Within HSE06-D3(BJ)//r2SCAN+rVV10 with a ωB97M-V cluster correction, the etch step (*O)3Si(OSi(CH3)3) + HF(g) + H2O(g) → (*O)2SiF(OSi(CH3)3) + *OH + H2O(g) (HF breaking the Si-O back bond, with H2O as the proton's relay) on noncrystalline SiO₂ with a mixed termination of Me3SiO (2.1 per nm²) and OH (2.1 per nm²) (surface Si with pre-reaction bonds to O of 1.59, 1.61, 1.65 and 1.65 Å, of which the 1.61 Å one breaks, lateral cell area 1.45 nm²) (remark: r2SCAN+rVV10 missed its lab check on barriers; one patch of a glass that a learned potential made; one site of one small amorphous model; the saddle covers only part of the step) is found to have an activation barrier (from the adsorbed state) of 1.07 eV, a transition-state energy (relative to the separated reactants) of 0.03 eV and a reverse barrier (from the adsorbed products) of 0.56 eV.

The etch step (*N)2SiF2 + HF(g) + HF(g) → (*N)SiF3 + *NH + HF(g) (HF breaking the Si-N back bond, with a second HF as the proton's relay; once the site has reacted with 1 HF) on amorphous Si3N4 with 4.3 NH2 and 4.3 NH per nm² (at the Si that starts bonded to F at 1.59, F at 1.61, N at 1.73 and N at 1.75 Å, whose 1.73 Å bond breaks, 1.16 nm² cell) was studied in HSE06-D3(BJ)//r2SCAN+rVV10 (remark: r2SCAN+rVV10 missed its lab check on barriers; a higher saddle may lie on the way; a proton is already shared or passed in the adsorbed state; its edge-sharing tetrahedra may be unusually reactive; one patch of a glass that a learned potential made; one site of one small amorphous model; the surface is metastable, as it has a lower form), where its activation barrier (from the adsorbed state) equals 1.64 eV and its overall barrier (largest rise from any state to a later one, desorption included) equals 1.64 eV.

Within HSE06-D3(BJ)//r2SCAN+rVV10, the etch step (*Ge)Ge(OH)3 + HF(g) → *GeH + GeF(OH)3(g) (HF breaking the last Ge-Ge back bond) on Ge(111) surface with each topmost Ge atom bonded to one H atom (1.25 nm² slab model) (remark: r2SCAN+rVV10 missed its lab check on barriers) is found to have an activation barrier (from the adsorbed state) of 2.15 eV, a transition-state energy (relative to the separated reactants) of 1.58 eV and a reverse barrier (from the adsorbed products) of 1.59 eV.

The reaction Si-H* + Pt(acac)2 → Si-Pt(acac)* + Hacac (ligand exchange on a hydrogen-ended surface) on H:Si(100)-2×1 with both atoms of every dimer singly terminated (lateral cell size 1.18 nm²) was studied in HSE06-D3(BJ)//r2SCAN+rVV10 (remark: not checked against measurements; a higher saddle may lie on the way; crowded by its periodic images), where its activation barrier (from the adsorbed state) equals 1.23 eV, its transition-state energy (relative to the separated reactants) equals 0.26 eV, its reverse barrier (from an intermediate) equals 1.49 eV and its overall barrier (largest rise from any state to a later one, desorption included) equals 1.23 eV.